Computed values

r2SCAN gives Li2TiTaIr2Ga2 in No. 115 an average interband contribution to Im(ε) in the 800–2500 nm range of 2.3.

r2SCAN gives YSc2Au in No. 63 an Y 4d electron count per atom (filled states) of 2.2, a mean energy of the filled yttrium 4d states measured from the Fermi level of -1.26 eV, a Sc 3d electron count per atom (filled states) of 1.8, a mean energy of the filled scandium 3d states measured from the Fermi level of -1.22 eV, an Au 5d electron count per atom (filled states) of 9.5 and a mean energy of the filled gold 5d states measured from the Fermi level of -5.33 eV.

r2SCAN predicts that V3NiAl in P21/m has a modulus of rigidity of 80.2 GPa, a tensile modulus of 206 GPa, a Poisson's ratio of 0.29, a ρ of 6.08 g/cc, a bulk modulus B of 161 GPa and an elastic anisotropy index Aᵁ of 0.76.

r2SCAN+rVV10 gives TlSmGeBr6 in No. 149 an E_form of -1.33 eV per atom.